Calculated properties

| Formula | Space group | System | Functional | Plasma energy of the free electrons [eV] |
|---|---|---|---|---|
| Li4Au2InSn | I-42d | - | r2SCAN, from the optical spectrum | 6.02 |
| MgPtSn intermetallic | P6_3mc, No. 186 | - | r2SCAN, from the optical spectrum | 6.71 |
| Mg2La8P3S6 | P-3m1, No. 164 | - | r2SCAN+rVV10, from the optical spectrum | 3.24 |
| layered perovskite Sr2MoO4 | I4/mmm | - | r2SCAN, from the optical spectrum | 2.39 |
| lead yttrium manganese telluride (PbYMn2Te8) | P4mm, No. 99 | wavelength: 633, thickness: 10 | r2SCAN+rVV10, from the optical spectrum | 4.62 |
| calcium zirconium nitride (CaZr2N3) | P-3m1, No. 164 | wavelength: 633, thickness: 10 | PBEsol, from the optical spectrum | 4.36 |
| scandium selenide (Sc3Se4) | Cmmm, No. 65 | - | r2SCAN, from the optical spectrum | 3.40 |
| Mg2Ga4Al intermetallic | I4/mmm, No. 139 | - | r2SCAN, from the optical spectrum | 5.05 |
| LiHg2Cd4Ga intermetallic | I4/mcm, No. 140 | - | r2SCAN, from the optical spectrum | 5.32 |
| Ba2Bi3 intermetallic | I-43d, No. 220 | - | r2SCAN, from the optical spectrum | 1.42 |
| cesium rubidium oxide (Cs8Rb3O4) | P-3m1, No. 164 | - | r2SCAN, from the optical spectrum | 1.92 |
| iridium gallium germanide (Ir3Ga3Ge4) | Im-3m, No. 229 | - | r2SCAN, from the optical spectrum | 3.43 |